Calculated properties

When AgO (Cccm) is calculated with r2SCAN+rVV10, the minimum plasma energy over polarizations is 2.48 eV, the solar absorption efficiency of a flat surface is 53 %, the quasi-static Q_LSPR (−ε1/ε2) at 633 nm is 0.00, the 633 nm reflectivity is 12 % and the variation of reflectance R with polarisation at 633 nm is 19 points.
When Zr₂CN (R3̄m) is calculated with r2SCAN, the formation enthalpy is -1.53 eV atom⁻¹.
When AgAlP₂S₆ (C2) is calculated with r2SCAN, the effective hole mass mh* along the direction of largest mass is 2.79 m₀, the energy separation between the highest and second-highest valence bands at the VBM k-point is 0.50 eV, the smallest vertical gap to the next band up among states near the conduction band edge is 0.92 eV, the minimum VB1–VB2 splitting over states near the VBM is 0.37 eV, the smallest hole effective mass mh* parallel to the layers from r2SCAN is 0.52 m₀ and the in-plane m*h,max/m*h,min (r2SCAN) is 2.7.
We ran r2SCAN on LaFePO (P4/nmm) and found that its mass per unit volume is 5.83 g/cc, its decomposition energy ΔEd (compound minus competing phases) is -83 meV atom⁻¹ and its atomization energy per atom is 5.78 eV atom⁻¹.
When Hf3TiSn2B4 (P3m1) is calculated with r2SCAN, the r2SCAN resistivity of a square wire of width 8 nm at 300 K is 21.7 μΩ-cm.
When RbRhP (P4/nmm) is calculated with r2SCAN, the Fermi velocity (RMS average) is 4.42 10⁵ m/s and the difference between the maximum and minimum plasma frequencies (r2SCAN) is 2.75 eV.
When ZnScAlO₄ (R3m) is calculated with r2SCAN, the cell volume per atom is 10.8 Å^3/atom.
When ErSCl (Pmmn) is calculated with r2SCAN+rVV10, the formation enthalpy is -2.55 eV atom⁻¹.
We ran r2SCAN on Ca2ZnGe2 (P4/mbm) and found that its cell volume per atom is 22.4 Å^3/atom.
When PdBi2 (I4/mmm) is calculated with r2SCAN, for the best-conducting or the mean polarisation, the Epl of the lowest plasmon mode (best-conducting or average polarization) is 13.69 eV.
When Na₂RuONCl₅ (Pmn2₁) is calculated with r2SCAN+rVV10, the calculated E_gap is 2.22 eV.
When AuSbTe (C2/m) is calculated with r2SCAN+D4, the calculated E_gap is 0.00 eV.